Simulation summary

When the fcc-Cu(111)/hcp-Ru(0001) heterointerface (3 small configurations sampled and the lowest in energy kept, lower crystal first, 2D unit cells matched 13:12, largest strain 1.4%, 16° between the crystals' close-packed rows, about 25% of each interface plane's atoms randomly swapped with the other's) is calculated with PBEsol (remark: the same calculation in r2SCAN missed its lab check; the mixing is imposed, and needn't be stable), the Ru-on-Cu work of adhesion (unmixing energy included) is 3.12 J m-2.

When the hcp Ru(0001) / Si-terminated fluorite NiSi2(111) junction (listed from the bottom up, matched at 13:7 surface cells, strained by up to 1.7%, each crystal's close-packed rows turned from the last one's by 5°) is calculated with RPBE (remark: the same calculation in r2SCAN missed its lab check; an idealized interface), the work of adhesion of NiSi₂ on Ru is 3.00 J m-2.

When Ru(0001) under a methylated silica monolayer that faces it with 2 methyl groups and 2 hydroxyl groups per Si8O12 cell (model of a low-dielectric-constant material) is calculated with r2SCAN+rVV10 (remark: not checked against measurements; an idealized interface), the Wad is 0.321 J m-2.

We ran RPBE on the MnP-type NiSi(010) / 4 atomic planes of bcc Ta(110) / MnP-type NiSi(010) junction (films in order from the bottom, supercell of 3/11/3 surface cells, strained ≤ 1.1% to match, close-packed rows of each film at 7° then 7° to those of the film below) (remark: the same calculation in r2SCAN missed its lab check; an idealized interface; a lower structure may exist) and found that its Wa(Ta/top NiSi) is 3.56 J m-2.

When the fcc Cu(111) / Sc-terminated C15 Al2Sc(111) junction (from bottom to top, 4:1 cell coincidence, strain no more than 2.8%, close-packed rows aligned) is calculated with PBEsol (remark: the same calculation in r2SCAN missed its lab check; an idealized interface), the work of adhesion of Al₂Sc on Cu is 3.15 J m-2.

When the hcp Ru(0001) / one sheet of 2H-TaS2 / hcp Ru(0001) junction (stack given bottom to top, 13:9:13 coincidence cells, strain up to 1.3%, sequential in-plane rotations 14° then 14° of the close-packed rows relative to the layer below, sheet referenced to its zigzag rows) is calculated with rev-vdW-DF2 (remark: the same calculation in r2SCAN missed its lab check; an idealized interface), the work of adhesion (between the 2H-TaS2 and the upper Ru) is 1.89 J/m².

We ran r2SCAN+rVV10 on the bcc Mo(110) / one sheet of graphene / CsCl-type NiAl(110) junction (stack given bottom to top, 19:26:12 coincidence cells, strain up to 2.5%, sequential in-plane rotations 5° then 8° of the close-packed rows relative to the layer below, sheet referenced to its zigzag rows) (remark: the same calculation in r2SCAN missed its lab check; an idealized interface) and found that its work of adhesion (between the lower Mo and the graphene) is 1.23 J/m² and its work of adhesion (between the graphene and the upper NiAl) is 0.53 J/m².

We ran RPBE+D4 on the coincidence interface of Mo(110) with two sheets of graphene (16:22 surface unit cell match, twist angle 6.2°, graphene strain -0.1% and -2.6%) (remark: the same calculation in r2SCAN missed its lab check; an idealized interface; a lower structure may exist; its dispersion energy is unsure) and found that its Wad is 1.18 J m-2.